Computed values

| crystal | case | theory | remark | energy of substitutional S above the most favourable S configuration there [eV] | relative energy of the substitutional S–vacancy pair on Ir sites, referenced to the most stable S state there [eV] | energy of interstitial or interstitialcy S above the most favourable S configuration there [eV] |
|---|---|---|---|---|---|---|
| S diffusion along the Ir(111)/N-terminated WC-type TaN(0001) coincidence interface | domain-matched at 16:13 surface unit cells, 13.9° twist, TaN carrying strains of 2.7% and 2.7% | DFT (PBEsol) | the same calculation in r2SCAN missed its lab check; an idealized interface | 0.01 | 0.95 | 0.00 |